crystal, symmetry, system, functional, remark, result
pristine MgO(100) surface, -, "ligand transfer O* + TiF4 → O-TiF3* + F*, which hands F to a top Mg atom (originally bonded to 5 O), 1.41 nm² cell", r2SCAN+rVV10, -, zero-point energy change upon adsorption prior to reaction 0.05 eV; change in zero-point energy from the separated reactants to the product 0.02 eV
β-Si3N4, -, "substitutional hafnium on the silicon site neighboring oxygen at an interstitial site, net spin 0 μB at charge 0 and 1 μB at charge -1", DD-r2SCAN, "a lower electronic state was found; one charge is never the lowest (negative U); the carrier changes its orbital on the way; one vibration describes it poorly; such barriers missed their lab check, and real ones can be far lower", "activation barrier for capture of an electron at charge 0, Marcus model 0.07 eV; classical activation energy for hole capture at charge -1, from the CC diagram 0.02 eV; Marcus hole-capture barrier, q = -1 0.00 eV"
Sn on Ga's site with added H near the interface of amorphous SiO2 on β-Ga2O3(-201), -, 2.6 Å into the β-Ga2O3 from interface 1, r2SCAN, one site in one model; includes a wider rearrangement of the stack; not checked against measurements, binding energy (positive if bound) relative to a free H atom (Fermi level at the CBM of β-Ga2O3) 1.74 eV
gaseous AlMe(PH3), -, name: methyl(phosphine)aluminium, binary-encounter-Bethe (BEB) theory on G0W0 levels//ωB97X-D3(BJ), not checked against measurements, E(σ_max) for electron-impact ionization 55 eV
HfO2/SiO2/strained-Si0.75Ge0.25(001) stack (Si in-plane lattice parameter), -, "Si atom (bonded to 2 H at 1.48 to 1.49 Å, 1 O at 1.64 Å and 1 Ge at 2.38 Å; bonded to the added H; 0.2 Å into the amorphous SiO2 from the Si0.75Ge0.25/SiO2 interface at the channel's lower face) at interstitial H (charge 0; spin moment 1 μB; 1.4 Å into the amorphous SiO2 from the Si0.75Ge0.25/SiO2 interface at the channel's lower face) in a stack", HSE06 ΔSCF, atoms' shifts narrowly missed their lab check; one small model of the interface; the alloy is an ordered stand-in; the mean of any spin-split line; the frozen core made Si's shifts 12% too large in test molecules, Si 2p CLS vs. the same atom with the defect absent 0.19 eV
amorphous indium zinc oxide with an atomic In:Zn ratio of 5:1, -, "O atom (bonded to 3 In at 2.08 to 2.12 Å), defect-free, quenched sample 6", HSE06 on r2SCAN geometries, such values missed their lab check; a learned potential made the glass, electric quadrupole coupling constant C_Q of the O-17 nucleus 4.38 MHz
Ni3Al, "Pm-3m, No. 221", "randomly distributed Al vacancies, 2.9 per 100 lattice sites, or 12% of the Al sites, begun with parallel moments", r2SCAN on PBEsol geometries, "any ferromagnetism of this host is weak, and may not be real; this functional tends to overestimate metals' moments", site-averaged absolute magnetic moment 0.30 μB; maximum absolute atomic magnetic moment 0.68 μB
Si atom on Ni-terminated δ-Ni2Si(100) with axes b < a < c and a PF3 precoverage of 2.9 nm⁻², -, 1.05 nm² cell, RPBE//rev-vdW-DF2, the same calculation in rev-vdW-DF2 missed its lab check on clean surfaces, formation energy with SiH4(g) and H2(g) as reference states -0.24 eV
amorphous Ga-Zn oxide (Ga:Zn = 1:2), -, "O atom (bonded to 1 Ga and 3 Zn; 3.79 Å from the defect) at interstitial H (charge -1; as a hydroxyl; nearest metals Zn at 2.3 Å, Zn at 2.4 Å, Zn at 2.6 Å, Zn at 2.7 Å and Ga at 3.0 Å)", r2SCAN, "such values missed their lab check; a learned potential made the glass; metals trap two of the electrons, and in HSE06 such forms are almost never as stable as charge +1; includes a lasting rearrangement of the glass", electric quadrupole coupling constant C_Q of the O-17 nucleus 1.94 MHz; electric field gradient asymmetry parameter 0.73
"aqueous cleavage of the Ge-Ge bond of GeH2-Ge on an edge of a ten-atom cage cut from germanium and capped with H, as on a (100) face (a cluster model of germanium) by water", -, "3 further explicit waters, in pure water, direct path with no adduct", PBE0-D3(BJ)/SMD//B3LYP-D4, "this method missed its lab check; in ωB97M-V/SMD it lies below a neighboring minimum, so is no barrier from that side", ΔG(separated reactants → TS2) at 25 °C (H transfer) 140.3 kJ/mol
zero-bias MIM junction of FE ZrO2(111) (Pca2_1) with Ru(0001) on both sides, -, "6 cation planes thick, hcp Ru strained to fit the film, abrupt single-domain model, polarization counted from cubic fluorite, with 1/2 O added and 1/2 H added for each outermost cation at its top interface", PBEsol with a finer k-mesh on r2SCAN+rVV10 geometries, not checked against measurements, ΔE (Pup state minus P_down state) -0.45 J m-2
intact N2 molecule in the interstitial space of amorphous In–Ga–Zn oxide (In/Ga/Zn = 2/2/1), -, mean over sites beside voids, HSE06 + transition-state theory with r2SCAN prefactors, a learned potential made the glass; not checked against measurements; a lower hop is often missed; one hop doesn't show how mobile it is, "log10 rate of the lowest-barrier N2 diffusion hop, in s⁻¹, charge state 0, T = 100 °C -4.3; log10 rate of the lowest-barrier N2 diffusion hop, in s⁻¹, charge state 0, T = 250 °C 0.5; log10 rate of the lowest-barrier N2 diffusion hop, in s⁻¹, charge state 0, T = 400 °C 3.2"